Si(111) covered by 1 ML F (one per top Si atom), etch step (*Si)3Si• + SF6(g) → (*Si)3SiF + SF5(g) (the dangling bond taking F from SF6), 1.15 nm² surface cell / transition-state theory on RPBE//r2SCAN+rVV10 (remark: r2SCAN+rVV10 missed its lab check on barriers; semilocal DFT tends to lower or remove radicals' barriers) / log10 r (r in s⁻¹ per free site) from the gas phase at 1 Torr, 25 °C -2.2 / log10 r (r in s⁻¹ per free site) from the gas phase at 1 Torr, 250 °C 0.3 / log10 r (r in s⁻¹ per free site) from the gas phase at 1 Torr, 600 °C 1.9
amorphous SiO2 slab terminated with OH at an areal density of 4.1 nm⁻², etch step (*O)Si(OH)3 + HF(g) → *OH + SiF(OH)3(g) (HF breaking the last Si-O back bond; once the site has reacted with 2 H2O), Si site, reactant r(Si-O) = 1.61, 1.61, 1.63, 1.65 Å, rupture of the 1.63 Å bond, A_cell = 1.45 nm² / transition-state theory on r2SCAN+rVV10 (remark: this method missed its lab check on barriers; one patch of a glass that a learned potential made; one site of one small amorphous model; the surface is metastable, as it has a lower form) / log₁₀ of the barrier-crossing rate (s⁻¹ per free site) from the gas phase at 250 °C and 1 Torr -4.8 / log₁₀ of the barrier-crossing rate (s⁻¹ per free site) from the gas phase at 600 °C and 1 Torr -2.1 / log₁₀[k(25 °C)/s⁻¹] for reaction from the adsorbed complex -11.3 / log₁₀[k(250 °C)/s⁻¹] for reaction from the adsorbed complex -1.4 / log₁₀[k(600 °C)/s⁻¹] for reaction from the adsorbed complex 3.8
Si0.5Ge0.5(100) with Si–OH and Ge–H on every dimer, alternating between the two sides of the row, etch step (*Ge)(*GeH)(*Si)Si(OH) + HF(g) → (*Ge)(*Si)SiF(OH) + *GeH2 (HF breaking the Si-Ge dimer bond), central Si, starting bonds to O/Si/Ge/Ge = 1.66/2.36/2.40/2.46 Å, dissociation of the 2.46 Å bond, 1.22 nm² per cell / transition-state theory on rev-vdW-DF2//r2SCAN+rVV10 (remark: r2SCAN+rVV10 missed its lab check on barriers; one random arrangement of the alloy) / log₁₀ of the barrier-crossing rate (s⁻¹ per free site) from the gas phase at 25 °C and 1 Torr -11.4 / log₁₀ of the barrier-crossing rate (s⁻¹ per free site) from the gas phase at 250 °C and 1 Torr -5.3 / log₁₀ of the barrier-crossing rate (s⁻¹ per free site) from the gas phase at 600 °C and 1 Torr -2.0 / log₁₀[k(25 °C)/s⁻¹] for reaction from the adsorbed complex -10.9 / log₁₀[k(250 °C)/s⁻¹] for reaction from the adsorbed complex -0.7 / log₁₀[k(600 °C)/s⁻¹] for reaction from the adsorbed complex 4.7
amorphous Si3N4 with 4.3 F and 4.3 NH per nm², etch step (*N)2SiF2 + CH3F(g) → (*N)SiF3 + *N(CH3) (CH3F breaking the Si-N back bond; once the site has reacted with 1 HF), at the Si that starts bonded to F at 1.58, F at 1.58, N at 1.72 and N at 1.74 Å, whose 1.72 Å bond breaks, 1.16 nm² cell / transition-state theory on RPBE//r2SCAN+rVV10 (remark: r2SCAN+rVV10 missed its lab check on barriers; its edge-sharing tetrahedra may be unusually reactive; one patch of a glass that a learned potential made; one site of one small amorphous model; the surface is metastable, as it has a lower form) / log₁₀ of the barrier-crossing rate (s⁻¹ per free site) from the gas phase at 25 °C and 1 Torr -48.3 / log₁₀ of the barrier-crossing rate (s⁻¹ per free site) from the gas phase at 250 °C and 1 Torr -26.7 / log₁₀ of the barrier-crossing rate (s⁻¹ per free site) from the gas phase at 600 °C and 1 Torr -14.9